According to DFT-r2SCAN, a-Co₇₃B₂₀Zr₇ (remark: a learned potential made the glass; the density missed its lab check) has a mean coordination by solid-angle shells of 12.075 and a mean bond length by solid-angle shells of 2.452 Å.

According to DFT-r2SCAN, amorphous Fe57B19Ga12Zr12 (remark: a learned potential made the glass; the density missed its lab check) has a mean coordination by solid-angle shells of 11.625 and a mean bond length by solid-angle shells of 2.57 Å.

According to DFT-r2SCAN, a-La₂₀W₈₀ (remark: a learned potential made the glass; the density missed its lab check) has a mean coordination by solid-angle shells of 12.283 and a mean bond length by solid-angle shells of 3.046 Å.

According to DFT-r2SCAN, a-Cu₃₁Zr₂₇Zn₂₆Si₁₆ (remark: a learned potential made the glass; the density missed its lab check) has a mean coordination by solid-angle shells of 11.730 and a mean bond length by solid-angle shells of 2.787 Å.

At the DFT-r2SCAN level, a-Fe₆₅B₂₈Ti₇ (remark: a learned potential made the glass; the density missed its lab check) shows a mean coordination by solid-angle shells of 12.020 and a mean bond length by solid-angle shells of 2.44 Å.

According to DFT-r2SCAN, amorphous Ni51Zr49 (remark: a learned potential made the glass; the density missed its lab check) has a mean coordination by solid-angle shells of 12.133 and a mean bond length by solid-angle shells of 2.857 Å.

According to DFT-r2SCAN, a-Zr₅₅B₂₀Cu₁₄Si₁₁ (remark: a learned potential made the glass; the density missed its lab check) has a mean coordination by solid-angle shells of 11.410 and a mean bond length by solid-angle shells of 2.876 Å.

According to DFT-r2SCAN, a-Co₇₃Y₁₉Hf₈ (remark: a learned potential made the glass; the density missed its lab check) has a mean coordination by solid-angle shells of 12.045 and a mean bond length by solid-angle shells of 2.76 Å.